| Crystal | Case | Theory | Remark | ΔEB(O 1s) with respect to the pristine-film O average [eV] |
|---|---|---|---|---|
| am-InGaZnO4 | O atom (neighbours Zn at 1.91 Å (which has 4 O), Zn at 1.96 Å (5 O), Zn at 1.99 Å (5 O), Zn at 2.07 Å (4 O)), defect-free, melt-quenched sample 6 | HSE06 ΔSCF on r²SCAN geometries | not checked against measurements; a learned potential made the glass | 0.02 |